Calculated properties

Crystal & Symmetry & Method & Result \\
\hline
monoclinic AlBGa2Sb4 & No. 8 & DFT-PBEsol & formation energy 0.10 eV per atom \\
In2CrO6 & P-31m & PBEsol0 & calculated VBM–CBM gap 2.10 eV \\